Crystal	Symmetry	Theory	ΔE_f [eV per atom]	lab value
KTlHfCl6	P-31c	r2SCAN+rVV10	-2.02	-
rhombohedral Zr2Fe15Al2	R-3m, No. 166	r²SCAN	-0.06	-
Ca5PtGa2	I4/mcm	r²SCAN	-0.53	-
trigonal LiRhS2	P-3m1, No. 164	r²SCAN	-0.97	-
trigonal Ba3Lu2IrO9	P-3m1, No. 164	r²SCAN	-2.83	-
TiTaSi2As2	P4mm	r²SCAN	-0.62	-
monoclinic Ba8SrGa2	C2/m, No. 12	r²SCAN	-0.15	-
monoclinic C17H11N3O3	P21, No. 4	r2SCAN+rVV10	-0.10	-
rhombohedral Ba2Pd6BiAs	R-3m, No. 166	r²SCAN	-0.61	-
cubic Mn4C	Pm-3m, No. 221	r²SCAN	-0.08	-
La3Au3Sb4	I-43d	r2SCAN+rVV10	-1.09	-
NaTlCdTe2	C2/m	r2SCAN+rVV10	-0.63	-
tetragonal Fr3PaSe8	I-42m, No. 121	r2SCAN+rVV10	-1.11	-
tetragonal Fe5NiSi2	P-4m2, No. 115	r²SCAN	-0.28	-
monoclinic YMg3Rh	P21/m, No. 11	r²SCAN	-0.38	-
La2Mo3O12	C2/c	r²SCAN	-2.74	formation enthalpy = -4324 kJ/mol (monoclinic)